Simulation summary

| crystal | space group | case | expt. | functional | remark | result |
|---|---|---|---|---|---|---|
| AgK2RbO2 | I4/mmm, No. 139 | - | - | HSE06 | - | electron effective mass m* 0.86 m0 |
| PdSi2 | Pnnm | - | - | MACE-MPA-0 (machine-learned potential) | - | min. optical phonon freq. at Γ (imag. as negative) 73.19 cm-1 |
| Mg4HgSe2Te3 | Imm2 | - | - | AM05 | - | enthalpy of formation -0.82 eV per atom |
| bismuthinite (Bi2S3) | Pnma | +1.5% biaxial strain in the (100) plane, other dimensions held | Bi2S3 (Pnma): smallest direct gap 1.7 eV (electrodeposited film) | evGW0@r2SCAN | - | theoretical smallest direct gap 2.020 eV |
| Mg2La2Ag3AuGa2 | C2 | - | - | r2SCAN | - | crystallographic density Dx 7.358 g/cm³; average nearest-neighbour interatomic distance 2.806 Å; cell length a 6.022 Å; lattice constant b 12.29 Å; cell length c 6.042 Å; conventional unit cell angle β 95.28 deg |
| AlInSc2N4 | Cmmm, No. 65 | - | - | PBEsol | without LO-TO splitting | highest optical phonon frequency at Γ 655 cm-1 |
| TiGeSi | Fdd2, No. 43 | - | - | PBEsol | - | theoretical E_gap 0.00 eV |
| AuNb7 | P4/mmm, No. 123 | - | - | HSE06 | - | density of states N(E) averaged over approximately EF ± 0.2 eV 0.671 states/eV per atom |